Sn$_2$GeC in P$\bar{4}$m2, No. 115; r²SCAN (remark: doubtful: it includes the strain energy of another functional's geometry); energy of mixing from SnGe and SnC in the F-43m structure 255.0 meV/atom
Sn4Ge3C in P-43m; r²SCAN (remark: doubtful: it includes the strain energy of another functional's geometry); energy of mixing from SnGe and SnC in the F-43m structure 158.5 meV/atom